With HSE06 on r2SCAN geometries, we obtain for heavily molybdenum-doped ZnO (P63mc, 2.78% of the zinc replaced, 1.2×10²¹ dopant atoms/cm³) (periodic dopant array, charge state q = 0, cell fixed to the undoped r2SCAN lattice, local symmetry 3m, no SOC) (remark: not checked against measurements; one dopant per cell can't show mixed charge states) a number of delocalised electrons contributed per dopant of 2. With rev-vdW-DF2, we obtain for V_Hf in free-standing monolayer 1T-HfS₂ (remark: such values missed their lab check) a (2-/0) thermodynamic transition level above the valence band edge of 1.00 eV, a (2-/0) thermodynamic transition level below the conduction band edge of 0.22 eV and an ε(0/-2) − E_vac of -5.52 eV. Calculations on the gas-phase dissociative electron attachment e⁻ + IrMe(CO)2 → Ir(CO)2 + CH3⁻ with B2GP-PLYP-D3(BJ)//ωB97X-D3(BJ) (remark: not checked against measurements) yield a thermodynamic threshold (T = 0 K) of 2.44 eV. With HSE06 on r2SCAN geometries, we obtain for 3.0×10²¹ cm⁻³ B-doped SiC (polytype 4H, P63mc, Si-site dopant fraction 6.25%) (ordered array of neutral impurities on hexagonal (h) sites, 4 nearest-neighbor C, pure host's r2SCAN lattice, local symmetry 3m, spin-orbit coupling neglected) (remark: not checked against measurements; another form is close in energy, and other methods may prefer it) a shift of the lowest split CBM level upon doping of 0.147 eV, a spectral weight of the lowest level formed by splitting of the conduction band edge Ec of 69 %, a doping-induced energy shift of the second level from the bottom of the split CB edge manifold of 0.455 eV, a spectral weight of the second-lowest level of the split conduction band edge of 23 %, an energy shift upon doping of the third-lowest level of the split conduction band minimum of 0.496 eV and a spectral weight of the third-lowest level into which the conduction band edge splits of 7 %. Calculations on Ag diffusion via vacancies in hexagonal ruthenium (Ru) (P6₃/mmc) (occupying the Ru lattice site, associated with a missing Ru atom) with r²SCAN (remark: not checked against measurements) yield an Em in the (001) plane of 2.32 eV, an upper bound on the 3D migration barrier of 2.35 eV, an energy of the highest solute–vacancy exchange transition state above the lowest-energy solute–vacancy pair of 1.39 eV and an Eb(solute–vacancy), with Eb > 0 for attraction of 0.43 eV. Calculations on the loss of one Cl atom from adsorbed Al(CH₃)Cl to the Rh(111) surface, leaving Al(CH₃)* and Cl* with r2SCAN+rVV10//rev-vdW-DF2 (remark: this method puts whole depositions too far uphill; the slab's lower magnetic state isn't used) yield a reaction energy at infinite separation of the adsorbed species of -0.25 eV. Calculations on Ba-doped SrTiO₃ perovskite (4 Ba replacing Sr per 8 f.u.) (one quasi-random cell, (001) film at -2% biaxial strain, space group P42mc, pseudocubic axes a ≤ b) with GGA-PBEsol (remark: the same calculation in PBEsol on the r2SCAN+rVV10 structure missed its lab check; for one orientation of the dopants) yield an ion-clamped dielectric constant in the a direction of 6.22, a high-frequency dielectric constant along b of 6.22 and an ε∞ (E ∥ c) of 5.43. With r²SCAN, we obtain for Ga_As at the perfect screw dislocation in cubic gallium arsenide (GaAs) (F4̄3m) (Burgers vector 1/2⟨110⟩, line along ⟨110⟩, core structure: glide set, reconstructed with a double period, one defect per 16.0 Å of line) (remark: this method missed its lab check in Si) a dislocation binding energy with the Fermi level at the middle of the band gap, positive if attractive, defect charge -1 in the bulk and 0 at the dislocation core of 1.32 eV, a segregation energy to the dislocation for charge state 0, sign chosen so that positive means attraction of 1.59 eV, a segregation energy to the dislocation for charge state -1, sign chosen so that positive means attraction of 1.32 eV and a segregation energy to the dislocation for charge state -2, sign chosen so that positive means attraction of 1.13 eV. With ωB97X-D3(BJ), we obtain for gaseous CoEt(CO)3⁺ (doublet, cation of: tricarbonyl(ethyl)cobalt) a stockholder (Hirshfeld) charge on Co of 0.15 e, a total Hirshfeld charge of the C₂H₅ ligand of 0.28 e, a charge per CO ligand (Hirshfeld) of 0.19 e, a Hirshfeld spin population on the Co atom of 1.08, an ethyl ligand spin population from Hirshfeld analysis of -0.12 and a lowest Hirshfeld spin population among the carbonyl ligands of 0.00. With DD-PBE0 on HSE06 geometries, we obtain for a defect pair of an O self-interstitial and an O self-interstitial in α-aluminum oxide (R3̄c) (+2 charge state, S = 1, near-C1 symmetry) a spin population summed over all Al atoms of -0.02 electrons and a spin population summed over all O atoms of 2.02 electrons. Calculations on the band of the bend of OH bonded to Hf and Si (mixed with the Si-O stretch of O bonded to Hf and Si; 2 modes per cell) at the reacting site after the step O-HfCl3* + NH3 → O-HfCl2(NH2)* + HCl (earlier: HfCl4 binds at O-H and loses Cl as HCl) on hydroxylated α-cristobalite SiO₂(101) (single silanols, 4.9 OH/nm²) (1.6 nm² supercell) with r2SCAN+rVV10 (remark: such values missed their lab check in r2SCAN+rVV10; the product may have lower forms) yield an intensity-weighted mean harmonic frequency of 1044 1/cm and a ν̃_harm with H replaced by ²H of 961 1/cm. Calculations on the gas-phase reaction Se(OiPr)2 → Se(OiPr) + OiPr with PBE0-D3(BJ) yield a d_reactant(Se-O), leaving ligand of 1.777 Å, a cumulative Wiberg-Mayer bond order of the leaving ligand to the remaining fragment of 0.88, a reciprocal of the compliance constant of the bond that breaks of 349 N/m, a q_Bader(leaving ligand) in the reactant of -0.48 e and a ΔE_elec for dissociation into unrelaxed fragments of 253 kJ/mol. Calculations on Mo at an interstitial site in m-hafnia (charge +2, spin 1, about Ci symmetry, nucleus: Hf with 7 O at 2.03 to 2.25 Å, 3.3 Å from the atom with the most spin, mean of 2 alike) with PBEsol on HSE06 geometries (remark: the ground state is unsure) yield a Voronoi spin population of the atom of 0.002 electrons. With r²SCAN, we obtain for interstitial H next to interstitial O in InGaZnO4 (P2/m) (with its cations ordered, in its lowest form at each charge) (remark: not checked against measurements) a defect relaxation volume in charge state -1 at EF = E_VBM of 12.4 Å3, a relaxation volume ΔV_rel of the -1 charge state, Fermi energy at the conduction band edge of 9.3 Å3, a rate of change of the formation energy with equibiaxial tensile strain in (001), charge -1, Fermi level at the top of the valence band of -252 meV/% and a formation energy strain slope, uniaxial tension ∥ [100], q = -1, EF − E_VBM = 0 of -64 meV/%. Calculations on the reaction SiHCl3(g) → SiHCl2* + Cl* (dissociative adsorption; the two halves go to the two atoms of one dimer) at whichever two nearby dimer atoms give the lowest path (bare Ge and bare Ge) on bare Ge(001)-(2×1) surface, biaxial strain −3.0% (surface cell area 2.41 nm²) with r2SCAN+rVV10 (remark: not checked against measurements) yield an adsorption energy prior to reaction, negative for binding of -0.40 eV and an energy of the product relative to the separated reactants of -1.61 eV. With r2SCAN+rVV10//rev-vdW-DF2, we obtain for BO on Mo(321) (remark: the same calculation in rev-vdW-DF2 missed its lab check) a reaction energy to form it from the gases BH₃, H₂O and H₂ of -3.33 eV. Calculations on an O atom (bonded to 3 Ga; 3.58 Å from the defect) at interstitial H (charge -1; as a hydroxyl; nearest metals Ga at 2.3 Å, Zn at 2.5 Å, Ga at 2.8 Å, Zn at 2.8 Å and Ga at 2.9 Å) in amorphous In-Ga-Zn oxide (In:Ga:Zn = 1:3:2) with LAK on r2SCAN geometries (remark: such values missed their lab check; a learned potential made the glass; metals trap two of the electrons, and in HSE06 such forms are almost never as stable as charge +1; the sign means little, as η is near 1) yield a ¹⁷O quadrupole coupling constant (C_Q) of 3.55 MHz. With r²SCAN, we obtain for an additional Ir atom in F-doped silica glass (SiOF) with 7% F (charge state +1, averaged over the lowest-energy site in each cell) (remark: the glass is a bond-switching model) a Bader charge on the Ir atom of 0.54 e and a net magnetic moment (spin) of 0.7 Bohr magnetons. Calculations on dicarbonyl(methylcyclopentadienyl)(nitrosyl)molybdenum adsorbed on a full inhibitor layer of acetylacetone (enol) (bound by Hacac + NH2* → C5H7O2* + NH3; 3.4 per nm²), less one molecule per cell, on amorphous Si3N4 with 4.3 NH2 and 4.3 NH per nm² (1.16 nm² cell) with transition-state theory on HSE06-D3(BJ)//r2SCAN+rVV10 (remark: not checked against measurements; one patch of a glass that a learned potential made; the slab has a lower form; with estimated vibrations) yield an Arrhenius parameter Ea of molecular desorption at 250 °C of 0.73 eV, a log10 of the first-order rate constant for molecular desorption in s⁻¹ at 150 °C of 9.2, a log10 of the first-order rate constant for molecular desorption in s⁻¹ at 250 °C of 10.9 and a log10 of the first-order rate constant for molecular desorption in s⁻¹ at 350 °C of 12.0. With DD-r2SCAN + one-dimensional multiphonon theory with HSE06 coupling, we obtain for H at an interstitial site in monoclinic zirconium dioxide (P2₁/c) (total magnetic moment 1 μB for q = 0 and 0 μB for q = -1, metastable configuration at q = -1) (remark: one charge is never the lowest (negative U); a lower electronic state was found; near or past the s-wave limit, so it only shows fast capture; such values missed their lab check badly, and real capture can be far faster) a direct multiphonon-emission cross section for conduction-band electron capture at 300 K, q = 0 of 4.4e-14 cm². With r2SCAN+rVV10, we obtain for the reaction HBr(g) → Br(surface) + 1/2 H2(g) on initially bare Si0.5Ge0.5(100), with buckled dimers (p(2×2)), after adsorbing 1.6 Br per nm² (surface unit cell of 1.23 nm²) (remark: this method missed its lab check on metals; one random arrangement of the alloy) an avg. reaction energy, zero to current coverage of -1.69 eV. Calculations on [NbOCl₂(OH)₂(H₂O)]⁻(aq) (dist. oct., spin mult. 1) with B3LYP-D4/C-PCM with no outer waters yield a bond length r(O-H) at the H bearing the most positive charge of 0.971 Å, a vibrational ZPE of 143.2 kJ/mol and a ligancy of Nb of 6. With r²SCAN, we obtain for Cu-site Y at the (111) ISF in cubic copper (Cu) (Fm3̄m) a Q_Bader(Y), site nearest the fault plane of 1.52 e, a nearest-neighbor distance of Y on the site nearest the fault plane of 2.658 Å, a Bader charge of Y far from the fault of 1.51 e, a dNN(Y) far from the fault of 2.656 Å and a relaxation volume Ω_rel in the bulk-like region distant from the fault of 16.7 Å3. With ωB97M-V//ωB97X-D3(BJ), we obtain for the gas-phase dissociation ZnMe(StBu) → ZnMe + StBu (remark: not checked against measurements) a D_0 of 3.50 eV.